Calculated properties

* 2H-SnS2 in P-3m1, sheet, 1 layer: optB88-vdW cleavage energy E_cl 0.38 J m-2
* As2S3 in P-1, sheet, 2 layers: PBE+D3(BJ) cleavage energy E_cl 0.35 J m-2